DFT results

ωB97M-V//ωB97X-D3(BJ) gives gaseous Re(SiHCl2)Cl4 a spin multiplicity M of the ground electronic state of 3.
ωB97M-V//ωB97X-D3(BJ) gives gaseous Co(MeCp)(C4H6)⁺ (cation of: (butadiene)(methylcyclopentadienyl)cobalt) a spin multiplicity of the lowest electronic state of 2.